Simulation summary

Compound & System & Method & Result \\
\hline
gaseous SbH2(SH) & name: dihydrido(sulfanyl)antimony & ωB97M-V//ωB97X-D3(BJ) & S 3p weight in the hole orbital created by vertical ionization 91 %; H 1s weight in the hole orbital created by vertical ionization 8 %; r.m.s. radius of the orbital that loses an electron on vertical ionisation 1.5 angstrom \\
gaseous StBu & name: tert-butanethiyl radical & ωB97M-V//ωB97X-D3(BJ) & S 3p weight in the hole orbital created by vertical ionization 92 %; C 2p weight in the hole orbital created by vertical ionization 4 %; r.m.s. radius of the orbital that loses an electron on vertical ionisation 1.5 angstrom \\